First-principles data

We ran spin-polarised G0W0@HSE06 (with PBE+U's spin-orbit coupling added) on Ag3Co2F7 (P1) (start: HSE06) and found that its fundamental gap from one-shot GW on top of HSE06 including spin–orbit effects is 3.88 eV, its exchange splitting of the conduction band minimum from G0W0 on top of HSE06 including spin-orbit coupling is 0.00 eV and its onset of unoccupied d states measured from E_C (G0W0+SOC, HSE06 starting point) is 2.97 eV.

When MnAlSb2O6 (P-1) is calculated with r2SCAN+rVV10, the average volume per atom is 14.4 Å3/atom.

When V3AsN (Cmcm) is calculated with r²SCAN, the elastic shear modulus is 79.8 GPa and the Young's modulus is 205 GPa.

We ran r²SCAN on YAl2 (Fd-3m) and found that its average volume per atom is 20.2 Å3/atom.

We ran PBEsol+U+V on CoSiO3 (R-3) and found that its PBEsol+U+V d-orbital weight at the VBM is 13 %, its mean U_LR is 7.36 eV and its linear-response inter-site V averaged over the ligands is 0.75 eV.

When Ba2GeSe4 (P21/m) is calculated with r2SCAN+rVV10, the ρ_calc is 5.13 g/cc, the signed distance to the hull of all other phases (positive above) is -47 meV/atom and the cohesion energy is 4.36 eV atom⁻¹.

When ThPtGe (I4_1md) (ISPIN = 1) is calculated with r²SCAN, the E_form is -1.17 eV atom⁻¹.

We ran PBE+U on CaFeO3 (Pnma) and found that its total magnetic moment per atom is 0.80 μ_B/atom.

We ran r²SCAN on Li5Mg3Pt8 (Pm-3m) and found that its ρ_calc is 12.64 g/cc, its signed distance to the hull of all other phases (positive above) is 71 meV/atom, its cohesion energy is 4.33 eV atom⁻¹ and its DOS at the Fermi level is 0.32 per eV per atom.

When KNaB2S4 (C2) is calculated with r2SCAN+rVV10, the E_form is -0.88 eV atom⁻¹.

We ran r²SCAN on GdTi3Te6 (R-3) and found that its maximum local moment m_max is 7.01 Bohr magnetons and its saturation magnetic polarisation J_s is 0.24 T.

We ran r²SCAN on BaBO2Cl (P2_1) and found that its E_form is -2.91 eV atom⁻¹.

We ran r²SCAN on Re3PS3 (P-1) and found that its total magnetic moment per atom is 0.00 μ_B/atom.

When Ar2NaSbF6 (Fm-3m) is calculated with r²SCAN, the elastic shear modulus is 5.5 GPa and the Young's modulus is 15 GPa.

When BiBr3 (P42/m) is calculated with r2SCAN+D4, the total magnetic moment per atom is 0.00 μ_B/atom.

When NaPt3B2 (P6/mmm) is calculated with r²SCAN, the B_0 is 182 GPa.